Simulation summary

Within r²SCAN, B5P2As2Sb (space group Imm2) is found to have an average volume per atom of 13.7 Å³ per atom.

Within PET-MAD-S 1.6 (machine-learned potential), Ge6SSe3Te2 (space group C2/m) is found to have an average volume per atom of 23.7 Å³ per atom.